Calculations on Cs2NaCl3 in P-3m1, #164 with PET-MAD-S 1.6 (machine-learned potential) yield a ΔHf of -2.15 eV/atom.

Calculations on Bi2RuAlO6 in P4/mmm with DFT (r2SCAN) (remark: doubtful: it includes the strain energy of another functional's geometry) yield a ΔHf of -1.53 eV/atom.

With DFT (PBEsol), we obtain for Ga3PAs2 in Imm2, #44 a ΔHf of -0.34 eV/atom.

Calculations on CaHfO2S in P4/mmm, #123 with DFT (PBEsol) yield a ΔHf of -2.68 eV/atom.